Computed values

Br$_3$Cs$_2$Tl (Immm) by DFT (LDA) (remark: doubtful: it includes the strain energy of another functional's geometry) → E$_f$ -1.65 eV per atom
Ge$_3$S$_5$Sn$_2$ (Immm) by hybrid DFT (HSE06) (remark: doubtful: it includes the strain energy of another functional's geometry) → E$_f$ -0.17 eV per atom
Zr2AgAuIn4 (Amm2) by DFT-PBEsol → E$_f$ -0.28 eV per atom
InPt$_3$Sc$_4$ (R$\bar{3}$m) by DFT (r2SCAN) → E$_f$ -1.12 eV per atom